{"formula": "cubic Cu4OS", "sg": "P-43m", "case": "(110) slab, 6.4 Å thick layer", "xc": "DFT (PBEsol)", "surface energy [J/m^2]": 0.7}
{"formula": "WIrO4", "sg": "P21/c", "case": "(001) surface, 10.4 Å film", "xc": "DFT (PBE)", "average nearest-neighbor distance [Å]": 1.907, "extent of the slab's atomic coordinates along the surface normal [Å]": 8.817, "closest atom–atom distance [Å]": 1.817}
{"formula": "PdSe2", "sg": "Pa-3", "xc": "PET-MAD-S 1.6 (machine-learned potential)", "ΔHf [eV per atom]": -0.3}
{"formula": "cubic NaAgO", "sg": "F-43m", "case": "(110) slab, 4.0 Å thick layer", "xc": "HSEsol", "ionization potential (IP) [eV]": 5.7}
{"formula": "tetragonal HfZrCN", "sg": "P4/mmm", "case": "neutral hydrogen interstitial (H_{i}), 32-atom supercell, referenced to the pure elements", "xc": "DFT (PBE)", "energy of formation [eV]": 1.5}
{"formula": "hexagonal Ag3In", "sg": "P-6m2", "case": "(11-20) slab, 6.1 Å thick layer", "xc": "DFT (PBE)", "workfunction [eV]": 4.1}
{"formula": "trigonal AlCu2InO4", "sg": "P-3m1", "case": "(11-20) slab, 6.2 Å thick layer", "xc": "HSEsol", "computed E_gap [eV]": 1.7}
{"formula": "FeB-type TiSi", "sg": "Pnma", "case": "neutral titanium-site vacancy (V_{Ti}), 32-atom simulation cell", "xc": "DFT-LDA", "average DOS within approximately ±0.4 eV of the Fermi level [states/eV per atom]": 0.502}
{"formula": "sudburyite (PdSb)", "sg": "P63/mmc", "case": "lead replacing antimony (Pb_{Sb}), 1 in every 16 substituted", "xc": "DFT-LDA", "lattice constant a [Å]": 4.070, "cell parameter along the c axis [Å]": 5.530, "mean dopant-site bond length (CN = 6) [Å]": 2.809, "atomic volume change ΔΩ/Ω0 [%]": 0.248}
{"formula": "trigonal TaMoN2", "sg": "P3m1", "case": "(11-20) slab, 7.7 Å thick layer", "xc": "r2SCAN meta-GGA", "workfunction [eV]": 3.8}
{"formula": "orthorhombic Ta2CrSi6", "sg": "C222", "case": "(001) slab, 19.4 Å thick layer", "xc": "DFT (PBE)", "remark": "doubtful", "average DOS within approximately ±0.2 eV of the Fermi level [states/eV per atom]": 0.509}
{"formula": "tetragonal TiIn", "sg": "P4/mmm", "case": "(110) slab, 4.2 Å thick layer", "xc": "DFT (PBEsol)", "average DOS within approximately ±0.2 eV of the Fermi level [states/eV per atom]": 2.207}